DFT results

Q: What does HSE06-D3(BJ)//r²SCAN+rVV10 give for the etch step (*O)2SiF2 + CF4(g) → (*O)SiF3 + *OCF3 (CF4 breaking the Si-O back bond) on OH-terminated α-quartz SiO$_2$(0001) (geminal silanols, 9.7 OH/nm²) (cell area 1.44 nm²) (remark: not checked against measurements)?
A: The adsorption energy before reaction (negative if bound) is -0.11 eV, the reaction energy (from the separated reactants to the product) is 2.11 eV and the reaction energy (from the separated reactants to the product, at the best site found) is 1.47 eV.

Task: estimate the r²SCAN+rVV10 result for HNMe2 adsorbed on Si(100)-(2×1), with one Cl on each dimer atom (coverage 0.85 per nm², intact).
Answer: net Bader charge on the adsorbate 0.01 e and vacuum level shift on adsorption -0.01 eV

Q: What does r²SCAN+rVV10 give for wurtzite Zn$_{0.67}$Mg$_{0.33}$O doped with Zr (4.17% of cation sites), charge-compensated by cation vacancies (4.17% of cation sites) (fully relaxed Zn$_{28}$Mg$_{16}$Zr$_2$O$_{48}$ supercell, one special quasi-random structure) (remark: not checked against measurements)?
A: The longitudinal sound speed along c at open circuit is 5.65 km/s.

Q: What does PBE0-D4//rev-vdW-DF2 give for gaseous MoCl5 in the saturated vapor over solid Mo2Cl10 (molecular crystal, SG Pnma, 4 f.u./primitive cell) (remark: the same calculation in rev-vdW-DF2 missed its lab check on differences between like compounds; melting and decomposition are ignored; the crystal's vibrations may need more k-points; the crystal's electronic state is unsure)?
A: The mole fraction (at the temperature where the vapor pressure is 1 Torr) is 1.

Task: estimate the ωB97X-D3(BJ) result for gaseous GaCl2(NEt2) (name: dichloro(diethylamido)gallium).
Answer: Ga-Cl distance (center to ligand) 2.125 Å, Ga-N distance 1.792 Å, Cl-Ga-Cl angle 119 degrees and Cl-Ga-N angle 121 degrees

Q: What does r²SCAN+rVV10 give for Gd-substituted polar orthorhombic ZrO$_2$ with Gd on 6.25% of cation sites and 1.56% of the O sites vacant to compensate it (biaxially strained (0%) (001) film, one Zr$_{30}$Gd$_2$O$_{63}$ special quasi-random supercell, monodomain state, direction 1 the long axis and direction 3 the polar axis, with P measured from fluorite)?
A: The clamped-ion piezoelectric constant e33 is 0.61 C/m², the internal-strain part of the piezoelectric constant e33 is -1.85 C/m² and the clamped-ion elastic constant C33 is 421 GPa.

Q: What does PBEsol + Boltzmann transport give for NiSi(010) in the MnP structure with 7.9 × 10^14 C atoms/cm², deposited at random and then annealed (configurational average (2 samples), supercell area A = 114 Å²) (remark: the same calculation in r2SCAN missed its lab check on pure metals)?
A: The diffuseness 1 - p of electron scattering (share of drift momentum lost, 0 if specular) is 0.738, the added resistivity times thickness per surface of a thick film (averaged over current directions) is 16.05 μΩ cm nm, the added resistivity times thickness per surface of a thick film (current along [100]) is 12.15 μΩ cm nm and the added resistivity times thickness per surface of a thick film (current along [001]) is 19.93 μΩ cm nm.

Q: What does r²SCAN ΔSCF on r²SCAN+rVV10 geometries give for a Cl atom (bonded to Ta, and to Ru of the surface; one of 2 alike) of intact adsorbed TaCl5 on clean Ru(0001) surface (coverage = 0.99/nm2) (remark: not checked against measurements)?
A: The core-level Cl 2p3/2 binding-energy shift (relative to Cl bonded to Ta in gaseous TaCl5, 2.32 Å from its heavy neighbour, after adding the adsorbate-free surface's work function) is -1.46 eV, the initial-state part of the Cl 2p3/2 shift (relative to Cl bonded to Ta in gaseous TaCl5, 2.32 Å from its heavy neighbour, after adding the adsorbate-free surface's work function) is 1.00 eV and the final-state (screening) part of the Cl 2p3/2 shift (relative to Cl bonded to Ta in gaseous TaCl5, 2.32 Å from its heavy neighbour, after adding the adsorbate-free surface's work function) is -2.46 eV.

Q: What does harmonic transition-state theory on optB88-vdW//rev-vdW-DF2 give for the reaction MoCl2* → MoCl* + Cl* on Si-terminated hexagonal MoSi2(10-11) (remark: the same calculation in rev-vdW-DF2 missed its lab check on barriers; a bond is so stretched that an adsorbate may be little more than its pieces; the barrier may be too low, as DFT didn't follow the whole path; the barrier may be far too high, as the path may not begin at the reactant's lowest pose; the path may not begin at the reactant's pose)?
A: The log10 of the forward rate constant in s⁻¹ (200 °C) is 8.0, the log10 of the forward rate constant in s⁻¹ (300 °C) is 8.8 and the log10 of the forward rate constant in s⁻¹ (400 °C) is 9.3.

Q: What does PBEsol ΔSCF on r²SCAN geometries give for the Au$_{Al}$ defect in α-aluminum(III) oxide in #167 (charge +2, atom: Au with 6 O at 1.98 to 2.00 Å, part of the defect) (remark: such values missed their lab check, which had only other elements; the frozen core may make Au's shifts too large; less sure, as charge may have moved towards the hole)?
A: The core-level Au 4f binding-energy shift (relative to Au on Al's site at charge -2) is 7.43 eV.

Q: What does HSE06 give for Nb on W's site beside N on Se's site in free-standing monolayer 2H-WSe2 (remark: not checked against measurements)?
A: The binding energy (positive if they attract) (between neutral defects) is 0.28 eV.

Task: estimate the HSE06 on r²SCAN geometries result for an In atom (bonded to 6 O at 2.11 to 2.49 Å) in In-Ga-Zn oxide (amorphous, 2:2:1 metal atomic ratio) (defect-free quenched configuration #2) (remark: such values missed their lab check, which had only other elements; a learned potential made the glass).
Answer: quadrupole coupling C_Q of ¹¹⁵In -111 MHz

Task: estimate the LAK on r²SCAN geometries result for an O atom (bonded to 1 In, 1 Ga and 2 Zn at 1.85 to 2.24 Å) in In-Ga-Zn oxide (amorphous, 4:2:3 metal atomic ratio) (defect-free quenched configuration #5) (remark: such values missed their lab check; a learned potential made the glass).
Answer: quadrupole coupling C_Q of ¹⁷O -2.18 MHz

Q: What does ωB97X-D3(BJ) give for the gas-phase ligand exchange Pt(CH3)2(CO)2 + Zn(C2H5)2 → Pt(C2H5)(CH3)(CO)2 + Zn(C2H5)(CH3)?
A: The Pt-C distance (reacting bond in the first reactant) is 2.09 Å, the Pt-C Mayer bond order (reacting bond in the first reactant) is 0.88, the Hirshfeld charge on the Pt in the first reactant is 0.27 e, the Zn-C distance (reacting bond in the second reactant) is 1.96 Å, the Zn-C Mayer bond order (reacting bond in the second reactant) is 0.97 and the Hirshfeld charge on the Zn in the second reactant is 0.48 e.

Task: estimate the a collision-limit estimate on PBE0-D3(BJ) result for the gas-phase reaction Ba(OMe)2 → Ba(OMe) + OMe (remark: not checked against measurements).
Answer: log10 of an upper bound on the high-pressure rate constant in s⁻¹ (200 °C) -24.1, log10 of an upper bound on the high-pressure rate constant in s⁻¹ (300 °C) -17.0 and log10 of an upper bound on the high-pressure rate constant in s⁻¹ (400 °C) -12.1

Q: What does LAK on r²SCAN geometries give for an O atom (bonded to 1 In and 3 Zn; 3.87 Å from the defect) at interstitial H (charge +1; as a hydroxyl; nearest metals Zn at 2.4 Å, Zn at 2.5 Å, Zn at 2.6 Å, Zn at 2.6 Å and Zn at 2.7 Å) in amorphous In-Zn oxide (In:Zn = 1:5) (remark: such values missed their lab check; a learned potential made the glass; includes a lasting rearrangement of the glass)?
A: The quadrupole coupling C_Q of ¹⁷O is -1.46 MHz.